1. TiAlN₂ (I4₁/amd), Ar bound to the Ti vacancy, Ar next to 6 N, 7 Ti and 5 Al, with one Al shifted from its own site onto an Ti site: r2SCAN+rVV10 on rescaled r2SCAN geometries (remark: not checked against measurements; the small cell strains the interstitial, raising its energy; the lone vacancy reconstructs, with one Al atom moved from its own site to a site of Ti) interstitial Ar–vacancy binding energy without zero-point correction (positive = attractive) 5.57 eV, zero-point-corrected vacancy binding energy E_bind of interstitial Ar (ZPE from r2SCAN, positive when binding is favorable) 5.57 eV
2. HfN (Fm3̄m), Ar bound to the Hf vacancy, Ar adjacent to 6 N and 12 Hf: RPBE on rescaled r2SCAN geometries (remark: not checked against measurements; the small cell strains the interstitial, raising its energy) interstitial Ar–vacancy binding energy without zero-point correction (positive = attractive) 7.56 eV, zero-point-corrected vacancy binding energy E_bind of interstitial Ar (ZPE from r2SCAN, positive when binding is favorable) 7.56 eV